r2SCAN+rVV10 run on Si(100)-(2×1):Cl with one Cl per dimer atom, reaction B2H6 → B2H5* + H* (opening one of the surface's Si-Si bonds), 1.18 nm² cell finished: length of the new B-Si bond in the product = 2.03 Å, length of the new H-Si bond in the product = 1.49 Å
r2SCAN+rVV10 run on H-passivated Si0.75Ge0.25(001)-2×1, except at the reaction site, pseudomorphic to Si with −1.0% in-plane strain, reaction B2H6(g) → BH3* + BH3(g) (dissociative adsorption) at the two atoms of one dimer (bare Si and bare Si), 2.36 nm² cell (remark: one random arrangement of the alloy) finished: length of the new B-Si bond in the product = 2.25 Å
r2SCAN+rVV10 run on otherwise H-passivated 4H-SiC(0001), reaction BH3(g) → BH2* + H* (dissociative adsorption) at two neighbouring top atoms (bare Si and bare Si), 0.98 nm² cell finished: length of the new B-Si bond in the product = 2.03 Å, length of the new H-Si bond in the product = 1.50 Å